β-silver metavanadate in No. 8, point defect Cl_O, Wyckoff position 2a at (0.43, 0, 0.85), chemical potentials set by the host's decomposition phases / r2SCAN with HSE06 band edges (remark: further charges may be stable) / formation energy with Fermi level at valence band top (charge +1): -0.32 eV
YSc5N6 in C2/m, interstitial N / r2SCAN with HSE06 band edges (remark: further charges may be stable) / unpaired electrons (charge +3): 0.00